Simulation summary

Compound & Symmetry & Theory & Result \\
\hline
CdIn$_{7}$Ga$_{2}$ON$_{9}$ & P1, no. 1 & Meep, on r2SCAN with the gap of HSE06 & wire-grid extinction ratio (ER) at λ = 193 nm 56.6 dB; WGP transmittance at 193 nm 28 % \\
MnCo2B4 & Immm & r2SCAN meta-GGA & mass density 6.69 g/cm^3; energy of cohesion 5.63 eV/atom; N(E$_{F}$) 0.301 per eV per atom \\